First-principles data

tetragonal I5K2P (#107) by r2SCAN+rVV10 => distance to the next valence band 0.20 eV
Ba2AgAs3 (Fmmm) by r2SCAN+rVV10 => interband ε2 (0.5 eV) 9.0, interband ε2 (0.75 eV) 8.7, interband ε2 (1 eV) 14, interband ε2 (1.25 eV) 9.6, interband ε2 (1.5 eV) 9.7, interband ε2 (2 eV) 11
α-P2W by DFT-r2SCAN => states at the Fermi level 0.25 per eV per atom
triclinic MnAu2(CN)8·8H2O (#2) by r2SCAN+rVV10 => mean Bader charge (Mn) 1.62 e, mean Bader charge (Au) 0.87 e, mean Bader charge (C) 0.93 e, mean Bader charge (O) -1.27 e, mean Bader charge (N) -1.35 e, mean Bader charge (H) 0.64 e